Calculated properties

At the DFT (r2SCAN) level, MnZr$_2$ (P$\bar{3}$m1, No. 164) shows a plasma frequency ω$_p$ of 2.19 eV, a √⟨v_F²⟩ of 2.33 ×10⁵ m/s, a ρλ of 26.9 ×10⁻¹⁶ Ω m², an ω$_p$,min of 1.84 eV, a largest intraband plasma frequency of 2.34 eV and a product of resistivity and electron mean free path along the most favourable axis of 22.4 ×10⁻¹⁶ Ω m².
At the DFT (r2SCAN) level, AuHfSi (Pnma, No. 62) shows a plasma frequency ω$_p$ of 3.21 eV, a √⟨v_F²⟩ of 4.20 ×10⁵ m/s, a ρλ of 20.7 ×10⁻¹⁶ Ω m², an ω$_p$,min of 2.89 eV, a largest intraband plasma frequency of 3.76 eV and a product of resistivity and electron mean free path along the most favourable axis of 15.4 ×10⁻¹⁶ Ω m².
According to DFT (r2SCAN), Sn$_3$Rh$_4$La$_2$Ca (P$\bar{4}$m2, No. 115) has a plasma frequency ω$_p$ of 2.98 eV, a √⟨v_F²⟩ of 3.37 ×10⁵ m/s, a ρλ of 20.1 ×10⁻¹⁶ Ω m², an ω$_p$,min of 2.26 eV, a largest intraband plasma frequency of 3.29 eV and a product of resistivity and electron mean free path along the most favourable axis of 16.6 ×10⁻¹⁶ Ω m².
According to DFT (r2SCAN), Zr$_2$BS (R$\bar{3}$m, No. 166) has a plasma frequency ω$_p$ of 4.92 eV, a √⟨v_F²⟩ of 7.08 ×10⁵ m/s, a ρλ of 14.4 ×10⁻¹⁶ Ω m², an ω$_p$,min of 2.91 eV, a largest intraband plasma frequency of 5.67 eV and a product of resistivity and electron mean free path along the most favourable axis of 10.9 ×10⁻¹⁶ Ω m².
At the DFT (r2SCAN) level, Al$_7$Cu$_5$La (Imm2, No. 44) shows a plasma frequency ω$_p$ of 4.64 eV, a √⟨v_F²⟩ of 7.14 ×10⁵ m/s, a ρλ of 17.2 ×10⁻¹⁶ Ω m², an ω$_p$,min of 4.16 eV, a largest intraband plasma frequency of 5.30 eV and a product of resistivity and electron mean free path along the most favourable axis of 13.2 ×10⁻¹⁶ Ω m².
At the DFT (r2SCAN) level, Hf$_5$S$_8$ (C2/m, No. 12) shows a plasma frequency ω$_p$ of 2.83 eV, a √⟨v_F²⟩ of 4.59 ×10⁵ m/s, a ρλ of 29.2 ×10⁻¹⁶ Ω m², an ω$_p$,min of 1.34 eV, a largest intraband plasma frequency of 3.45 eV and a product of resistivity and electron mean free path along the most favourable axis of 19.9 ×10⁻¹⁶ Ω m².
At the DFT (r2SCAN) level, eta-diiron carbide shows a plasma frequency ω$_p$ of 3.85 eV, a √⟨v_F²⟩ of 3.19 ×10⁵ m/s, a ρλ of 11.8 ×10⁻¹⁶ Ω m², an ω$_p$,min of 3.45 eV, a largest intraband plasma frequency of 4.30 eV and a product of resistivity and electron mean free path along the most favourable axis of 10.2 ×10⁻¹⁶ Ω m².
At the DFT (r2SCAN) level, ZrMgSb (I4/mmm, No. 139) shows a plasma frequency ω$_p$ of 4.39 eV, a √⟨v_F²⟩ of 6.13 ×10⁵ m/s, a ρλ of 17.0 ×10⁻¹⁶ Ω m², an ω$_p$,min of 1.28 eV, a largest intraband plasma frequency of 5.30 eV and a product of resistivity and electron mean free path along the most favourable axis of 11.8 ×10⁻¹⁶ Ω m².
According to r2SCAN+rVV10, InLa$_2$Se (Cmcm, No. 63) has a plasma frequency ω$_p$ of 2.61 eV, a √⟨v_F²⟩ of 3.56 ×10⁵ m/s, a ρλ of 27.7 ×10⁻¹⁶ Ω m², an ω$_p$,min of 2.02 eV, a largest intraband plasma frequency of 3.35 eV and a product of resistivity and electron mean free path along the most favourable axis of 18.0 ×10⁻¹⁶ Ω m².
According to DFT (r2SCAN), SnInRh$_2$ (I4/mmm, No. 139) has a plasma frequency ω$_p$ of 5.57 eV, a √⟨v_F²⟩ of 6.81 ×10⁵ m/s, a ρλ of 12.1 ×10⁻¹⁶ Ω m², an ω$_p$,min of 4.61 eV, a largest intraband plasma frequency of 7.11 eV and a product of resistivity and electron mean free path along the most favourable axis of 8.06 ×10⁻¹⁶ Ω m².
At the DFT (r2SCAN) level, IrNi$_2$Mn (P4/mmm, No. 123) shows a plasma frequency ω$_p$ of 5.37 eV, a √⟨v_F²⟩ of 3.88 ×10⁵ m/s, a ρλ of 7.48 ×10⁻¹⁶ Ω m², an ω$_p$,min of 5.17 eV, a largest intraband plasma frequency of 5.75 eV and a product of resistivity and electron mean free path along the most favourable axis of 6.59 ×10⁻¹⁶ Ω m².
According to DFT (r2SCAN), ZnSbF6 (R-3) has a plasma frequency ω$_p$ of 2.10 eV, a √⟨v_F²⟩ of 2.85 ×10⁵ m/s, a ρλ of 32.9 ×10⁻¹⁶ Ω m², an ω$_p$,min of 1.96 eV, a largest intraband plasma frequency of 2.35 eV and a product of resistivity and electron mean free path along the most favourable axis of 26.7 ×10⁻¹⁶ Ω m².
According to DFT (r2SCAN), Zr5Sn3C (P63/mcm) has a plasma frequency ω$_p$ of 2.63 eV, a √⟨v_F²⟩ of 2.82 ×10⁵ m/s, a ρλ of 21.7 ×10⁻¹⁶ Ω m², an ω$_p$,min of 2.17 eV, a largest intraband plasma frequency of 3.37 eV and a product of resistivity and electron mean free path along the most favourable axis of 13.3 ×10⁻¹⁶ Ω m².
According to DFT (r2SCAN), Ga$_3$ZnY$_2$ (Imm2, No. 44) has a plasma frequency ω$_p$ of 4.58 eV, a √⟨v_F²⟩ of 5.69 ×10⁵ m/s, a ρλ of 14.3 ×10⁻¹⁶ Ω m², an ω$_p$,min of 4.38 eV, a largest intraband plasma frequency of 4.75 eV and a product of resistivity and electron mean free path along the most favourable axis of 12.4 ×10⁻¹⁶ Ω m².
At the r2SCAN+rVV10 level, Mn$_2$La$_4$As$_5$ (P$\bar{3}$m1, No. 164) shows a plasma frequency ω$_p$ of 2.03 eV, a √⟨v_F²⟩ of 3.73 ×10⁵ m/s, a ρλ of 45.2 ×10⁻¹⁶ Ω m², an ω$_p$,min of 1.34 eV, a largest intraband plasma frequency of 2.30 eV and a product of resistivity and electron mean free path along the most favourable axis of 35.4 ×10⁻¹⁶ Ω m².
According to DFT (r2SCAN), PdSr$_2$P$_3$ (P2$_1$/c, No. 14) has a plasma frequency ω$_p$ of 1.72 eV, a √⟨v_F²⟩ of 2.38 ×10⁵ m/s, a ρλ of 44.3 ×10⁻¹⁶ Ω m², an ω$_p$,min of 1.09 eV, a largest intraband plasma frequency of 2.33 eV and a product of resistivity and electron mean free path along the most favourable axis of 27.3 ×10⁻¹⁶ Ω m².
According to DFT (r2SCAN), NpB$_2$ (neptunium diboride) (P6/mmm, No. 191) has a plasma frequency ω$_p$ of 4.16 eV, a √⟨v_F²⟩ of 3.62 ×10⁵ m/s, a ρλ of 11.5 ×10⁻¹⁶ Ω m², an ω$_p$,min of 3.99 eV, a largest intraband plasma frequency of 4.50 eV and a product of resistivity and electron mean free path along the most favourable axis of 10.3 ×10⁻¹⁶ Ω m².
According to DFT (r2SCAN), Pt$_6$Co$_2$Fe (Fmmm, No. 69) has a plasma frequency ω$_p$ of 6.39 eV, a √⟨v_F²⟩ of 7.09 ×10⁵ m/s, a ρλ of 9.54 ×10⁻¹⁶ Ω m², an ω$_p$,min of 5.19 eV, a largest intraband plasma frequency of 6.93 eV and a product of resistivity and electron mean free path along the most favourable axis of 7.82 ×10⁻¹⁶ Ω m².
According to r2SCAN+rVV10, GaRhCa$_2$ (R3m, No. 160) has a plasma frequency ω$_p$ of 4.42 eV, a √⟨v_F²⟩ of 5.82 ×10⁵ m/s, a ρλ of 15.5 ×10⁻¹⁶ Ω m², an ω$_p$,min of 4.03 eV, a largest intraband plasma frequency of 4.60 eV and a product of resistivity and electron mean free path along the most favourable axis of 14.9 ×10⁻¹⁶ Ω m².
According to DFT (r2SCAN), Zn$_3$Ni$_2$Sc$_2$ (C2/m, No. 12) has a plasma frequency ω$_p$ of 4.19 eV, a √⟨v_F²⟩ of 4.47 ×10⁵ m/s, a ρλ of 13.4 ×10⁻¹⁶ Ω m², an ω$_p$,min of 3.35 eV, a largest intraband plasma frequency of 5.03 eV and a product of resistivity and electron mean free path along the most favourable axis of 9.84 ×10⁻¹⁶ Ω m².
According to DFT (r2SCAN), AuPtPdNi (P4mm, No. 99) has a plasma frequency ω$_p$ of 6.21 eV, a √⟨v_F²⟩ of 5.75 ×10⁵ m/s, a ρλ of 9.13 ×10⁻¹⁶ Ω m², an ω$_p$,min of 5.65 eV, a largest intraband plasma frequency of 6.47 eV and a product of resistivity and electron mean free path along the most favourable axis of 8.17 ×10⁻¹⁶ Ω m².
At the DFT (r2SCAN) level, Ag$_3$PdTi$_8$ (P4/mmm, No. 123) shows a plasma frequency ω$_p$ of 3.34 eV, a √⟨v_F²⟩ of 3.71 ×10⁵ m/s, a ρλ of 17.4 ×10⁻¹⁶ Ω m², an ω$_p$,min of 3.28 eV, a largest intraband plasma frequency of 3.47 eV and a product of resistivity and electron mean free path along the most favourable axis of 15.9 ×10⁻¹⁶ Ω m².
According to r2SCAN+rVV10, Ba$_5$Sb$_2$P (C2/c, No. 15) has a plasma frequency ω$_p$ of 0.17 eV, a √⟨v_F²⟩ of 1.62 ×10⁵ m/s, an ω$_p$,min of 0.14 eV, a largest intraband plasma frequency of 0.20 eV and a spin polarization of the current of -72 %.
At the DFT (r2SCAN) level, AlTi$_2$B$_6$ (P6/mmm, No. 191) shows a plasma frequency ω$_p$ of 4.39 eV, a √⟨v_F²⟩ of 6.20 ×10⁵ m/s, a ρλ of 16.5 ×10⁻¹⁶ Ω m², an ω$_p$,min of 4.15 eV, a largest intraband plasma frequency of 4.50 eV and a product of resistivity and electron mean free path along the most favourable axis of 15.1 ×10⁻¹⁶ Ω m².
At the DFT (r2SCAN) level, Sn$_2$Pd$_9$Nb (P4/mmm, No. 123) shows a plasma frequency ω$_p$ of 2.29 eV, a √⟨v_F²⟩ of 3.07 ×10⁵ m/s, a ρλ of 31.3 ×10⁻¹⁶ Ω m², an ω$_p$,min of 1.78 eV, a largest intraband plasma frequency of 2.50 eV and a product of resistivity and electron mean free path along the most favourable axis of 26.6 ×10⁻¹⁶ Ω m².
At the DFT (r2SCAN) level, Ir$_2$Co$_8$Fe (C2/m, No. 12) shows a plasma frequency ω$_p$ of 4.56 eV, a √⟨v_F²⟩ of 3.48 ×10⁵ m/s, a ρλ of 9.92 ×10⁻¹⁶ Ω m², an ω$_p$,min of 4.17 eV, a largest intraband plasma frequency of 4.92 eV and a product of resistivity and electron mean free path along the most favourable axis of 7.59 ×10⁻¹⁶ Ω m².
At the DFT (r2SCAN) level, Fe$_2$TbB$_2$ (I4/mmm, No. 139) shows a plasma frequency ω$_p$ of 3.26 eV, a √⟨v_F²⟩ of 3.45 ×10⁵ m/s, a ρλ of 17.0 ×10⁻¹⁶ Ω m², an ω$_p$,min of 2.65 eV, a largest intraband plasma frequency of 3.53 eV and a product of resistivity and electron mean free path along the most favourable axis of 14.6 ×10⁻¹⁶ Ω m².
According to DFT (r2SCAN), La2PdPt4Ge3 (P-4m2) has a plasma frequency ω$_p$ of 4.17 eV, a √⟨v_F²⟩ of 4.79 ×10⁵ m/s, a ρλ of 14.6 ×10⁻¹⁶ Ω m², an ω$_p$,min of 2.63 eV, a largest intraband plasma frequency of 4.76 eV and a product of resistivity and electron mean free path along the most favourable axis of 11.2 ×10⁻¹⁶ Ω m².
According to DFT (r2SCAN), WRhZn (P4/nmm) has a plasma frequency ω$_p$ of 5.21 eV, a √⟨v_F²⟩ of 7.11 ×10⁵ m/s, a ρλ of 13.1 ×10⁻¹⁶ Ω m², an ω$_p$,min of 4.27 eV, a largest intraband plasma frequency of 5.63 eV and a product of resistivity and electron mean free path along the most favourable axis of 11.0 ×10⁻¹⁶ Ω m².
According to DFT (r2SCAN), Al$_3$Mn$_2$Nb$_3$ (Immm, No. 71) has a plasma frequency ω$_p$ of 2.80 eV, a √⟨v_F²⟩ of 3.10 ×10⁵ m/s, a ρλ of 20.5 ×10⁻¹⁶ Ω m², an ω$_p$,min of 1.94 eV, a largest intraband plasma frequency of 3.57 eV and a product of resistivity and electron mean free path along the most favourable axis of 13.8 ×10⁻¹⁶ Ω m².
At the r2SCAN+rVV10 level, AgTeSe$_3$ (C2/m, No. 12) shows a plasma frequency ω$_p$ of 0.74 eV, a √⟨v_F²⟩ of 2.87 ×10⁵ m/s, a ρλ of 298 ×10⁻¹⁶ Ω m², an ω$_p$,min of 0.45 eV, a largest intraband plasma frequency of 1.00 eV and a product of resistivity and electron mean free path along the most favourable axis of 158 ×10⁻¹⁶ Ω m².
According to DFT (r2SCAN), Ga$_3$RuSc$_2$ (R$\bar{3}$m, No. 166) has a plasma frequency ω$_p$ of 4.01 eV, a √⟨v_F²⟩ of 4.12 ×10⁵ m/s, a ρλ of 13.3 ×10⁻¹⁶ Ω m², an ω$_p$,min of 3.62 eV, a largest intraband plasma frequency of 4.19 eV and a product of resistivity and electron mean free path along the most favourable axis of 12.6 ×10⁻¹⁶ Ω m².